Calculated properties

Task: estimate the HISS result for V_O near the a-HfO2/a-SiO2 interface (0.3 Å deep in the a-HfO2 layer measured from interface 1, bonded to 1 Hf and 1 Si) (remark: one site in one model; a metastable level in HSE06; the same calculation in HSE06 missed its lab check).
Answer: defect level (+1/0) above E_V of a-HfO2 2.93 eV